Calculated properties

Crystal & Symmetry & Theory & Volume [Å³/atom] \\
\hline
K2CoO3 & No. 63 & r2SCAN meta-GGA & 17.9 \\
Li2CoN & No. 164 & r2SCAN meta-GGA & 10.8 \\